Computed values

Task: estimate the r²SCAN result for niobium iron hydride (Nb3Fe3H) in Fd-3m.
Answer: formation enthalpy -0.07 eV per atom

Q: What does HSE give for La5P3Te in Cmcm?
A: The decomposition energy (negative if stable) is 17 meV per atom.

Task: estimate the r2SCAN+rVV10 result for titanium cobalt zinc antimonide (TiCoZnSb2) in Aem2.
Answer: density 6.93 g/cm^3, decomposition energy (negative if stable) 57 meV per atom, E_coh 3.80 eV per atom and N(EF) 0.17 per eV per atom

Task: estimate the diffusion Monte Carlo on cohesion (with LDA's fixed nodes) result for cubic SrF2 in Fm-3m.
Answer: DMC atomization energy per atom 5.41 eV per atom
Experiment gives it a cohesive energy of 367.1 kcal/mol.

Task: estimate the r²SCAN result for the rock-salt SrTe(100) surface in Fm-3m.
Answer: ionization potential 4.72 eV

Task: estimate the r²SCAN result for La2Co2Ru in C2/m.
Answer: calculated band gap Eg 0.00 eV

Task: estimate the HSE result for calcium iridium oxide (Ca3IrO6) in P21/c.
Answer: calculated smallest direct gap 1.86 eV, density 5.31 g/cm^3 and decomposition energy (negative if stable) 16 meV per atom

Task: estimate the r²SCAN result for NaAuHfO3 in C2/m.
Answer: magnetic moment per atom 0.00 μB/atom